Task: estimate the r2SCAN+rVV10 result for ordered SnS0.125Se0.5Te0.375 (Pm, monoclinic).
Answer: mean distance from the Sn site to its 3 nearest neighbours 2.831 Å

Q: What does rev-vdW-DF2 give for ordered SnS0.125Se0.875 (Pm, monoclinic)?
A: The mean distance from the Sn site to its 3 nearest neighbours is 2.799 Å.

Q: What does rev-vdW-DF2 give for ordered SnS0.25Se0.75 (Pm, monoclinic)?
A: The mean distance from the Sn site to its 3 nearest neighbours is 2.781 Å.